Simulation summary

- ZnCuY (C2/m, #12): r2SCAN closest Cu–Cu contact distance 2.50 Å, d_NN(Cu–Zn) 2.52 Å, d_NN(Y–Cu) 2.87 Å
- YAu3Si2 (C2/m): r2SCAN density of states at the Fermi level with spin-orbit coupling 0.33 per eV per atom
- V₃TiO₉ (Cc, #9): r²SCAN+U effective mass of electrons 1.20 m₀
- Ga₆Ag₅Mg (C2/m, #12): r2SCAN colour parameter L* 93, CIE a* 0.00, CIELAB b* 0.00, C* (CIELAB color) 0.00
- Cd₂OS (I4̄2d, #122): r2SCAN band gap pressure coefficient 16.6 meV/GPa, theoretical bandgap volume deformation potential α_V -1.35 eV, theoretical rate of change of the minimum vertical gap with the natural logarithm of volume -1.35 eV, hydrostatic bulk modulus 81.4 GPa
- Zn₅PdY₆ (Immm, #71): r2SCAN second-order elastic constant C44 40.5 GPa, second-order elastic constant C55 26.5 GPa, second-order elastic constant C66 43.9 GPa
- Bi₄Pd₁₅Sb (P4/mmm, #123): r2SCAN Fermi-level density of states 0.92 per eV per atom
- RhAl₂La₃O₉ (P3̄m1, #164): r2SCAN ab-plane hole mass 2.9 m₀, m_h* along c 3.5 m₀
- NiV₃Zr₂ (P6₃/mmc, #194): r2SCAN closest V–V contact distance 2.49 Å, d_NN(V–Ni) 2.61 Å, d_NN(Zr–Ni) 2.97 Å
- Ga₅Ir₆Sc (Immm, #71): r2SCAN colour parameter L* 73, CIE a* 2, CIELAB b* 1, C* (CIELAB color) 3
- CuGa2Se3Br (Cm): r²SCAN+rVV10 per-atom electron population of the occupied Cu(3d) states 9.8, normalized first moment of the occupied Cu 3d projected density of states about the VBM -1.76 eV, per-atom electron population of the occupied Ga(4s) states 1.0, normalized first moment of the occupied Ga 4s projected density of states about the VBM -8.17 eV, per-atom electron population of the occupied Ga(4p) states 1.7, per-atom electron population of the occupied Se(4p) states 4.5
- Cs2MnBr4Cl2 (I4/mmm): r²SCAN+U+rVV10 shifted to the HSE06 gap static index of refraction (electronic only) 2.17, clamped-ion dielectric permittivity ε(∞) 4.73, index of refraction n for 589 nm light 2.26, double refraction at long wavelengths 0.263, optical birefringence at 589 nm 0.365, direct absorption edge (α = 1 μm⁻¹) 1.40 eV
- BaSrZnIn (F-43m): r2SCAN modulus of rigidity 15.3 GPa, Young's modulus 38.4 GPa, ν 0.26, crystallographic density D_x 4.90 g/cm³, hydrostatic bulk modulus 26.2 GPa, universal anisotropy index A^U 1.0
- AgMgBa (P6̄2m, #189): r2SCAN d_NN(Mg–Ag) 2.95 Å, d_NN(Ba–Ag) 3.41 Å
- SnIrHf (P6̄2m, #189): r2SCAN ⟨ε_2^inter⟩ (800–2500 nm) 11
- GaAgMg₁₄ (Amm2, #38): r2SCAN mean Bader atomic volume of magnesium 16.2 Å³, mean Bader atomic volume of silver 42.4 Å³, mean Bader atomic volume of gallium 41.1 Å³
- VRb₂Cl₅F (I4mm, #107): r²SCAN+U+rVV10 ab-plane hole mass 9.6 m₀, m_h* along c 32 m₀
- TaPaIn₂O₈ (Cmmm, #65): r2SCAN density of states effective mass for electrons 13 m₀, effective density of states in the conduction band at 300 K 1.1e+21 per cm³, energy of the next conduction band above the lowest one 0.07 eV, m_h 1.2 m₀, density of states effective mass of holes 2.8 m₀, effective density of states at the valence band edge at 300 K 1.2e+20 per cm³
- AlAuTi₄N₂ (P6̄m2, #187): r2SCAN mean Bader atomic volume of titanium 9.8 Å³, mean Bader atomic volume of gold 22.9 Å³, mean Bader atomic volume of aluminum 20.9 Å³, mean Bader atomic volume of nitrogen 11.3 Å³
- Cd₂Cs₃GeBr₉ (P3̄m1, #164): HSE06 theoretical lowest direct bandgap 2.84 eV, theoretical E_g (with SOC) 1.65 eV
- Ru₂Mg₂Si (P4/mbm, #127): r2SCAN logarithmic volume derivative of the magnetic moment 3.79, hydrostatic bulk modulus 125 GPa
- Ag₂BaNaTe₄ (I4mm, #107): r²SCAN+rVV10 density of states at the Fermi level with spin-orbit coupling 0.15 per eV per atom
- MnAgTl₂Cl₅ (Cmc2₁, #36): r²SCAN+U+rVV10 theoretical lowest direct bandgap 3.12 eV, theoretical E_g (with SOC) 2.66 eV
- Cu₂Pt₈Mn (C2/m, #12): r2SCAN density of states at the Fermi level with spin-orbit coupling 0.86 per eV per atom, cohesive energy including spin-orbit coupling 4.97 eV/atom